| compound | system | method | remark | result |
|---|---|---|---|---|
| the aqueous cleavage of the Si-C bond of Si(OH)3-CH2NH2 (a cluster model of a low-k film, as made or after a plasma) by HF2⁻ | 3 further explicit waters, etchant at 1 mol/L, associative path | PBE0-D3(BJ)/SMD//B3LYP-D4 | this method missed its lab check | Gibbs free energy of association of the separated reactants into the reactant complex at 25 °C -25.6 kJ/mol; activation free energy from the separated reactants to the first transition state (Si–F bond formation) at 25 °C 10.4 kJ/mol; free energy ΔG of the reaction intermediate referenced to infinitely separated reactants (adduct, 25 °C) -2.8 kJ/mol; Gibbs free energy change ΔG on going from the separated reactants to the second TS (Si–C scission and hydrogen transfer) at 25 °C 88.7 kJ/mol; relative free energy of the product complex (PC) at 25 °C, with the sum of the isolated reactants set to zero -120.5 kJ/mol |
| aqueous-phase oxidation of SiH$_3$-SnH$_3$ (a cluster representing SiGeSn) at the Si-Sn bond by the HO$_2$⁻ ion | 3 additional explicit water molecules, 1 M etchant, stepwise oxidation | DLPNO-CCSD(T)/CBS//B3LYP-D4 plus ωB97M-V/SMD solvation | this method missed its lab check | Gibbs free energy of association of the separated reactants into the reactant complex at 25 °C 16.6 kJ/mol; activation free energy from the separated reactants to the first transition state (Si–O bond formation) at 25 °C 35.0 kJ/mol; free energy ΔG of the reaction intermediate referenced to infinitely separated reactants (adduct, 25 °C) 20.4 kJ/mol; TS2 free energy at 25 °C referenced to infinitely separated reactants (Sn-O bond making, Si-Sn and O-O bond breaking, H transfer) 34.8 kJ/mol; relative free energy of the product complex (PC) at 25 °C, with the sum of the isolated reactants set to zero -421.6 kJ/mol |
| aqueous cleavage of the Si-N bond of Si(NH2)3-NH2 (a cluster model of silicon nitride) by acetic acid | 3 extra explicit H2O, [etchant] = 1 M, associative pathway | PBE0-D3(BJ)/SMD//B3LYP-D4 | this method missed its lab check | Gibbs free energy of association of the separated reactants into the reactant complex at 25 °C -5.4 kJ/mol; activation free energy from the separated reactants to the first transition state (Si–O bond formation) at 25 °C 16.3 kJ/mol; free energy ΔG of the reaction intermediate referenced to infinitely separated reactants (adduct, 25 °C) -16.3 kJ/mol; Gibbs free energy change ΔG on going from the separated reactants to the second TS (Si–N scission) at 25 °C 7.4 kJ/mol; relative free energy of the product complex (PC) at 25 °C, with the sum of the isolated reactants set to zero -62.1 kJ/mol |
| the aqueous cleavage of the Si-O bond of Si(CH3)3-OSiH3 (a cluster model of a low-k organosilicate) by F⁻ with NH4⁺ | 3 further explicit waters, etchant at 1 mol/L, its parts already together, associative path | PBE0-D3(BJ)/SMD//B3LYP-D4 | this method missed its lab check | Gibbs free energy of association of the separated reactants into the reactant complex at 25 °C 29.2 kJ/mol; activation free energy from the separated reactants to the first transition state (Si–F bond formation) at 25 °C 87.3 kJ/mol; free energy ΔG of the reaction intermediate referenced to infinitely separated reactants (adduct, 25 °C) 80.5 kJ/mol; Gibbs free energy change ΔG on going from the separated reactants to the second TS (Si–O scission) at 25 °C 79.7 kJ/mol; relative free energy of the product complex (PC) at 25 °C, with the sum of the isolated reactants set to zero 43.1 kJ/mol |
| Si etch reaction in which OH⁻(aq) accompanied by N(CH$_3$)$_4$⁺(aq) cleaves the Si-Si bond of the model cluster SiH$_2$(SiH$_3$)-SiH$_3$ | extra explicit H2O: 3, etchant: 1 mol/L, preassociated, mechanism: associative | LC-ωPBE-D3(BJ)/SMD//B3LYP-D4 | this method missed its lab check | Gibbs free energy of association of the separated reactants into the reactant complex at 25 °C 28.5 kJ/mol; activation free energy from the separated reactants to the first transition state (Si–O bond formation) at 25 °C 52.8 kJ/mol; G(first intermediate, adduct) − G(separated reactants) at 25 °C 38.1 kJ/mol; Gibbs energy of the 2nd intermediate with respect to the infinitely separated reactants at 25 °C (bond ruptured, new group attached to the centre) 49.5 kJ/mol; relative free energy of the product complex (PC) at 25 °C, with the sum of the isolated reactants set to zero -57.3 kJ/mol |
| F⁻ attack on B(OH)$_2$–OSi(OH)$_3$ with B–O bond rupture in water (molecular model of borosilicate glass) | 3 extra explicit H2O, [etchant] = 1 M, associative pathway | r²SCAN-D4/SMD//B3LYP-D4 | this method missed its lab check | Gibbs free energy of association of the separated reactants into the reactant complex at 25 °C -2.2 kJ/mol; activation free energy from the separated reactants to the first transition state (B–F bond formation) at 25 °C 21.9 kJ/mol; free energy ΔG of the reaction intermediate referenced to infinitely separated reactants (adduct, 25 °C) -4.6 kJ/mol; Gibbs free energy change ΔG on going from the separated reactants to the second TS (B–O scission) at 25 °C 53.9 kJ/mol; relative free energy of the product complex (PC) at 25 °C, with the sum of the isolated reactants set to zero 2.6 kJ/mol |
| reaction of HF(aq) with the low-k SiOCH model cluster SiF$_3$-CH$_3$ that cleaves the Si–C bond | 3 extra explicit H2O, [etchant] = 1 M, associative pathway | ωB97M-V/C-PCM//B3LYP-D4 | this method missed its lab check | Gibbs free energy of association of the separated reactants into the reactant complex at 25 °C 36.8 kJ/mol; ΔG(separated reactants → TS1) for Si-F formation with 2 H transfers at 25 °C 53.4 kJ/mol; free energy ΔG of the reaction intermediate referenced to infinitely separated reactants (adduct, 25 °C) 39.8 kJ/mol; Gibbs energy of the second transition state relative to the separated reactants (Si-O forms, Si-C breaks and 2 H transfers, 25 °C) 149.0 kJ/mol; relative free energy of the product complex (PC) at 25 °C, with the sum of the isolated reactants set to zero -56.4 kJ/mol |
| the aqueous cleavage of the Ge-S bond of Ge(OH)3-SGeH3 (a cluster model of sulfur-passivated germanium) by HF | 3 further explicit waters, etchant at 1 mol/L, associative path | ωB97M-V/SMD//B3LYP-D4 | this method missed its lab check | Gibbs free energy of association of the separated reactants into the reactant complex at 25 °C 28.8 kJ/mol; activation free energy from the separated reactants to the first transition state (Ge–F bond formation) at 25 °C 68.8 kJ/mol; free energy ΔG of the reaction intermediate referenced to infinitely separated reactants (adduct, 25 °C) 11.5 kJ/mol; G(TS2) − ΣG(isolated reactants) for Ge–S bond breaking with 2 H transfers at 25 °C 79.9 kJ/mol; relative free energy of the product complex (PC) at 25 °C, with the sum of the isolated reactants set to zero 31.3 kJ/mol |